## AlGa3P4 in No. 215, Ti_i, an ordered alloy
G0W0@r²SCAN + r²SCAN relaxation energies results
remark: a lower state may be missing; less sure for a partly filled d or f shell; a charge may not be stable; an unsure finite-size correction; not converged with the cell's size; not checked against measurements
ε(4+/3+) − Ev: 0.11 eV

## AlInP2 in No. 115, S_P
DD-RSH-CAM results
remark: this method missed its lab check
ε(+/-) − Ev: 2.23 eV
Ec − ε(+/-): 0.14 eV